Task: estimate the DFT-PBEsol result for LuSi2NbO8 (I-4m2).
Answer: calculated band-gap energy 2.6 eV

Q: What does MACE-MPA-0 (machine-learned potential) give for CoZrP2 (P4/nmm) (+3% uniaxial strain along [001]) (remark: without LO-TO splitting)?
A: The top zone-centre optical mode is 359 1/cm.

Task: estimate the DFT-PBE result for CrGeSeTe (R3m).
Answer: ΔHf -0.2 eV atom⁻¹

Q: What does PBE+U give for Eu2OsFe3 (P63/mmc)?
A: The lattice constant a is 5.387 Å and the c lattice constant is 8.648 Å.

Q: What does PBE+SOC give for TiMoN2 (P-3m1, No. 164) (at p = 15 GPa)?
A: The DOS within ~0.2 eV of EF is 0.246 states/eV per atom.

Task: estimate the AM05 result for Pt3PdGeSi3 (Pm, No. 6) (uniaxial strain ε = +2% along [010]).
Answer: DOS within ~0.2 eV of EF 0.246 states/eV per atom

Task: estimate the DFT-PBE result for rhombohedral Ba2BiTaO6 (biaxial ε∥ = -2%, (0001) plane) (remark: doubtful).
Answer: energy relative to the unstrained structure 8.975 meV/atom

Q: What does HSE03 give for HfPtS4 (P2/m, No. 10)?
A: The calculated minimum direct energy gap is 1.654 eV.